Simulation summary

La9Ru4In5 (I4/mmm, tetragonal), neutral In vacancy (V_In) (8-fold site), pure-element reservoirs, 36-atom supercell; DFT (PBEsol); defect formation energy 1.91 eV
MgZnO2 (P63mc), neutral Zn vacancy, 32-atom cell, from the pure elements; DFT (PBEsol); defect formation energy 5.88 eV
Hf2NbTe6, neutral Te vacancy (V_Te) (next to 1 Hf and 2 Nb) in a sheet, pure-element reservoirs, 27-atom supercell; r2SCAN meta-GGA; defect formation energy 1.80 eV
H-type La2Si2O7, neutral La vacancy (V_La) (site 2 of 4), pure-element reservoirs, 44-atom supercell; HSE06 hybrid DFT (remark: doubtful: it includes the strain energy of another functional's geometry); defect formation energy 15.29 eV